AlMe2(OiPr) adsorbed on W(110), with half a layer of O in threefold hollows (2×1), adsorbed as the whole molecule, 0.88 per square nanometre / rev-vdW-DF2 (remark: at best metastable, as a reacted form is lower in r2SCAN+rVV10) / shortest bond from adsorbate O to surface W: 2.12 Å